amorphous SiO2 surface with an OH density of 4.1 nm⁻², reaction [C8H18O3P]* + Mo(CO)6 → [C8H18O3P]Mo(CO)5* + CO at a full inhibitor layer of octylphosphonic acid (bound by OctPO3H2 + OH* → PC8H18O3* + H2O; 4.1 per nm²), less one molecule per cell,, A = 1.45 nm² per cell / optB88-vdW//r2SCAN+rVV10 (remark: not checked against measurements; one patch of a glass that a learned potential made; the reference layer relaxed to a lower form; the slab has a lower form) / adsorbed-product state energy with respect to the isolated reactants 1.11 eV
amorphous MoO3 surface bearing 4.1 OH groups per square nanometer, a model of the native oxide on Mo metal, reaction O-H* + Ru(EtCp)2 → O-Ru(EtCp)* + EtCpH (Ru(EtCp)2 = bis(ethylcyclopentadienyl)ruthenium) at a full inhibitor layer of pyridine (bound by pyridine → C5H4N* + H*; 2.0 per nm²), A = 1.46 nm² per cell / optB88-vdW//r2SCAN+rVV10 (remark: not checked against measurements; a structure isn't fully relaxed; one patch of a glass that a learned potential made) / adsorbed-product state energy with respect to the isolated reactants -0.27 eV
Si(100)-(2×1) with two H per dimer, one on each dimer atom, reaction Si-H* + Hf(OiPr)4 → Si-OiPr* + HfH(OiPr)3 (Hf(OiPr)4 = tetraisopropoxohafnium), A = 2.36 nm² per cell / optB88-vdW//r2SCAN+rVV10 (remark: not checked against measurements) / adsorbed-product state energy with respect to the isolated reactants -0.68 eV / ΔE_rxn (separated reactants → separated products) 0.56 eV / desorption energy of the gaseous by-product 1.24 eV
bare Cu(111) surface, dimethylbis(methylcyclopentadienyl)hafnium adsorbed, A = 1.48 nm² per cell / r2SCAN+rVV10 / molecular adsorption energy, E(surface + molecule) − E(surface) − E(molecule) -1.14 eV
bare Mo(110) surface, reaction MoOF4 → MoF4* + O* at a full inhibitor layer of acetic acid (bound by AcOH → C2H3O* + O* + ½ H2; 3.9 per nm²), A = 1.54 nm² per cell / rev-vdW-DF2//r2SCAN+rVV10 (remark: not checked against measurements) / adsorbed-product state energy with respect to the isolated reactants -1.21 eV
amorphous HfO2 surface with an OH density of 6.7 nm⁻², tetrakis(dimethylamido)hafnium adsorbed on a full inhibitor layer of octylphosphonic acid (bound by OctPO3H2 + OH* → PC8H17O3* + H* + H2O; 5.0 per nm²), less one molecule per cell,, at a gas pressure of 10 Pa, in a 1.19 nm² simulation cell / transition-state theory on rev-vdW-DF2//r2SCAN+rVV10 (remark: not checked against measurements; one patch of a glass that a learned potential made; the reference layer relaxed to a lower form; with estimated vibrations) / log10(equilibrium coverage) of the molecularly adsorbed species at 250 °C, as a fraction of sites and with reactions neglected -9.6
amorphous Al2O3 surface with an OH density of 7.2 nm⁻², reaction ZnEt2 → ZnEt* + Et* (ZnEt2 = diethylzinc), A = 1.11 nm² per cell / rev-vdW-DF2//r2SCAN+rVV10 (remark: not checked against measurements; one patch of a glass that a learned potential made; other bonds change too; the slab has a lower form) / adsorbed-product state energy with respect to the isolated reactants 0.03 eV
bare cubic TaN(100), distorted, reaction MoO2Cl2 → MoOCl2* + O* at a full inhibitor layer of aniline (bound by aniline → C6H6N* + ½ H2; 3.9 per nm²), 1.54 nm² cell / r2SCAN+rVV10 (remark: not checked against measurements; from a constrained structure, not a true saddle; its electronic state is in doubt; other bonds change too; the adsorbed precursor is ionized, so this holds only at about one per cell; the ideal slab's distortion is peculiar to this cell) / ΔE‡ (from the adsorbed state) 0.35 eV
bare Pt(111), reaction MoO2Cl2 → MoO2Cl* + Cl* at a full inhibitor layer of acetic acid (bound by AcOH → C2H3O2* + ½ H2; 7.2 per nm²), 1.67 nm² cell, gas at 10 Pa / transition-state theory on r2SCAN+rVV10 (remark: not checked against measurements; an inhibitor lifts off the surface, over an unknown barrier; from a constrained structure, not a true saddle; includes a rearrangement of the surface; the inhibitors move aside, over an unknown barrier; the product can fall back, so it assumes a further step that takes 1 s; the top may be a constrained point on the way into the layer; with estimated vibrations) / log10 of the net rate per site in s⁻¹ at 250 °C, ignoring competing reactions -7.3 / log10 of the net rate per site in s⁻¹ at 400 °C, ignoring competing reactions -8.6 / log10 of the net rate per site in s⁻¹ at 550 °C, ignoring competing reactions -9.3
clean TiN(100), reaction Ru(EtCp)2 → C14H17Ru* + H* (by C-H scission, on the surface's metal atoms; Ru(EtCp)2 = bis(ethylcyclopentadienyl)ruthenium) at a full inhibitor layer of phenylphosphonic acid (bound by PhPO3H2 → PC6H6O3* + ½ H2; 4.5 per nm²), A = 1.78 nm² per cell / rev-vdW-DF2//r2SCAN+rVV10 (remark: not checked against measurements; from a constrained structure, not a true saddle; its electronic state is in doubt) / ΔE‡ (from the adsorbed state) 3.83 eV
amorphous TiO2 (OH density 4.1 nm⁻²) bearing the surface product of Mo(C6H6)2 → Mo(C6H6)* + C6H6, reaction Mo(C6H6)* + H2 → Mo(H2)* + C6H6 (with the co-reactant's H-H bond parted), A = 1.46 nm² per cell / r2SCAN+rVV10 (remark: not checked against measurements; a lower path may exist; a spin crossing wasn't calculated; one patch of a glass that a learned potential made; the precursor's own reaction is doubtful) / ΔE‡ (from the adsorbed state) 1.03 eV / TS energy relative to separated reactants 0.54 eV
bare W(110) surface, reaction AlCl3 → AlCl2* + Cl* at a full inhibitor layer of butanethiol (bound by BuSH → C4H9S* + ½ H2; 6.1 per nm²), A = 1.48 nm² per cell / r2SCAN+rVV10 (remark: the inhibitors move aside, over an unknown barrier) / reacting Al-Cl distance at the transition state 2.54 Å / reacting Al-W distance at the transition state 2.69 Å / reacting Cl-W distance at the transition state 2.56 Å
bare Ru(0001) surface, reaction Hf(MeCp)2Me2 → C14H19Hf* + H* (by C-H scission; Hf(MeCp)2Me2 = dimethylbis(methylcyclopentadienyl)hafnium) at a full inhibitor layer of aniline (bound by aniline → C6H6N* + ½ H2; 1.9 per nm²), A = 1.57 nm² per cell / optB88-vdW//r2SCAN+rVV10 (remark: not checked against measurements) / TS energy relative to separated reactants -0.42 eV / ΔE‡ (from the adsorbed state) 0.70 eV / increase in TS energy caused by the inhibitor, relative to the uninhibited surface, each at its best site 1.25 eV / adsorbed-product state energy with respect to the isolated reactants -1.11 eV
clean (001) surface of C54-type TiSi2, tetrakis(dimethylamido)hafnium adsorbed on a full inhibitor layer of ethanol (bound by EtOH → C2H5O* + H*; 5.1 per nm²), at a gas pressure of 10 Pa, in a 1.57 nm² simulation cell / transition-state theory on optB88-vdW//r2SCAN+rVV10 (remark: not checked against measurements; the slab has a lower form; with estimated vibrations) / log10(equilibrium coverage) of the molecularly adsorbed species at 250 °C, as a fraction of sites and with reactions neglected -8.6
β-Si3N4(0001) surface terminated with 6.0 Si-H and 6.0 NH groups per nm², reaction Si-H* + Ru(EtCp)2 → Si-Ru(EtCp)* + EtCpH (Ru(EtCp)2 = bis(ethylcyclopentadienyl)ruthenium), A = 1.50 nm² per cell / HSE06-D3(BJ)//r2SCAN+rVV10 (remark: not checked against measurements) / adsorbed-product state energy with respect to the isolated reactants 1.30 eV / ΔE_rxn (separated reactants → separated products) 1.80 eV / desorption energy of the gaseous by-product 0.50 eV
hydroxylated monoclinic ZrO2(-111), with 4.5 bridging OH per nm², reaction [C4H8O]H* + MoCl5 → [C4H8O]MoCl4* + HCl at a full inhibitor layer of butanal (bound by butanal + H* → C4H9O*; 3.0 per nm²), less one molecule per cell,, 1.33 nm² cell, gas at 10 Pa / transition-state theory on rev-vdW-DF2//r2SCAN+rVV10 (remark: not checked against measurements; other bonds change too; with estimated vibrations) / log10 of the net rate per site in s⁻¹ at 250 °C, ignoring competing reactions 4.1 / log10 of the net rate per site in s⁻¹ at 400 °C, ignoring competing reactions 4.1 / log10 of the net rate per site in s⁻¹ at 550 °C, ignoring competing reactions 3.8